AsGa2AlN4 (Pm) by DFT-PBE => mean distance from the As site to its 4 nearest neighbours 2.193 Å